DFT results

thermal ALD of PtSi on Si-terminated PtSi(011) (b < a < c setting) using sequential PtF6, Si2Cl6 and H2 pulses, doses: 10 Pa for 2 s then 100 Pa for 10 s then 100 Pa for 10 s, with 5 s purges; a mean-field microkinetic model on RPBE//rev-vdW-DF2 (worse than guessing on published processes) (remark: this model missed its lab check; saturation is unsure, as dense layers rebuild the surface; self-limited growth, off the film's composition); net Pt growth per cycle (400 °C): 0.66 atoms/nm²; net Si growth per cycle (400 °C): 0.00 atoms/nm²